Formula; Symmetry; Theory; Result
orthorhombic YCo2RhB2; Cmmm; r²SCAN; "d ln M/d ln V 2.85; bulk modulus B 209 GPa"
orthorhombic MgNiGa4; Cmcm; r²SCAN; "imaginary part of the interband dielectric function at 0.5 eV 85; imaginary part of the interband dielectric function at 0.75 eV 66; imaginary part of the interband dielectric function at 1 eV 55; imaginary part of the interband dielectric function at 1.25 eV 43; imaginary part of the interband dielectric function at 1.5 eV 37; imaginary part of the interband dielectric function at 2 eV 35"
monoclinic K2HfZr2S6; C2/m; r²SCAN; volume 24.2 Å³/atom
trigonal TiCrAs2; P-3m1; r²SCAN; "mean Bader basin volume V_Bader of Ti 10.4 Å3; mean Bader basin volume V_Bader of Cr 11.0 Å3; mean Bader basin volume V_Bader of As 23.4 Å3"
Mg30FeSnO32; P4/mmm; r2SCAN+U; "conduction-band density-of-states effective mass 1.7 m0; N_c at 300 K 5.5e+19 cm^-3; splitting between the lowest CB and the next like-spin CB 0.00 eV; effective mass of holes 3.0 m0; hole density-of-states effective mass 5.6 m0; effective density of states for holes at T = 300 K 3.3e+20 cm^-3"
L12 TiCo3; Pm-3m; r²SCAN; "reflectance at 450 nm 61 %; reflectance at 550 nm 66 %; reflectance at 633 nm 62 %; reflectance at 650 nm 62 %"
monoclinic V2Mo5; C2/m; r²SCAN; "V–Mo nearest-neighbor distance 2.67 Å; smallest molybdenum–molybdenum separation d_min 2.69 Å"
YPd3Ge2; P63/mmc; r²SCAN; "mean Bader basin volume V_Bader of Y 15.5 Å3; mean Bader basin volume V_Bader of Pd 18.0 Å3; mean Bader basin volume V_Bader of Ge 17.6 Å3"